First-principles data

formula & symmetry & case & theory & remark & calculated E$_{gap}$ [eV] \\
\hline
orthorhombic GaAl$_2$P$_3$ & Imm2, no. 44 & at the lattice parameters of GaAl$_2$As$_3$ & GLLB-SC & - & 2.91 \\
monoclinic Y$_3$Sc$_4$N$_7$ & Cm, no. 8 & -2% (001) biaxial strain & r2SCAN & - & 0.33 \\
tetragonal Ag$_2$AlInTe$_4$ & I$\bar{4}$, no. 82 & +1.6% (001) biaxial strain, out-of-plane dimension fixed & HSE06@PBE & - & 1.28 \\
InAlO3 & I4/mcm & on the lattice of LaAlO3 & HSE06@PBE & - & 1.43 \\
Ga$_2$SbAsSe$_3$Te$_3$ & - & two-dimensional structure & HSE06@PBE & - & 0.67 \\
tetragonal GeY$_2$S$_4$ & I$\bar{4}$m2, no. 119 & uniaxially strained by +2.25% along [001] & r2SCAN & - & 1.42 \\
VMn3O8 & C2/m & - & PBE & doubtful & 0.00 \\
orthorhombic W$_2$MoO$_9$ & Cmmm, no. 65 & -4.5% (010) biaxial strain & HSE06@PBE & - & 1.92 \\